Simulation summary

crystal, system, theory, remark, C_Q (e²qQ/h) of ¹⁷O [MHz]
amorphous InGaZnO4 of low density (5.24 g/cm³), "O atom (bonded to 2 Ga and 2 Zn; 2.25 Å from the defect) at interstitial H (charge -1; as a hydroxyl; nearest metals Ga at 2.6 Å, In at 2.7 Å, In at 2.7 Å, In at 2.9 Å and Zn at 3.0 Å)", LAK on r2SCAN geometries, "such values missed their lab check; a learned potential made the glass; metals trap two of the electrons, and in HSE06 such forms are almost never as stable as charge +1; includes a lasting rearrangement of the glass", 2.90